Within LDA, epsilon-FeSi-type nickel monosilicide (biaxial ε∥ = +2.4%, (001) plane) is found to have a N(E) within ~0.2 eV of EF of 0.314 states/eV per atom.
WO3 (Pm-3m) was studied in PET-OMat-S (machine-learned potential), where its Debye temperature ΘD from the average sound velocity equals 588.4 K. In experiments on WO3 (phase not stated), the Debye temperature is 380 K (1 to 55 K, calorimetric, heat capacity).